First-principles data

| compound | symmetry | system | theory | remark | core-level O 1s binding-energy shift (relative to the same site in the perfect crystal) [eV] | core-level O 1s binding-energy shift (relative to the mean over O's sites in the perfect crystal) [eV] |
|---|---|---|---|---|---|---|
| monoclinic ZrO2 | P21/c | Be-for-Zr substitution, charge 0, atom: O with 1 O at 1.48 Å and 1 Zr at 2.15 Å, 1.9 Å from the defect | HSE06 ΔSCF on r2SCAN geometries | such values missed their lab check; metastable, as the same atoms form a lower defect | 1.67 | 1.42 |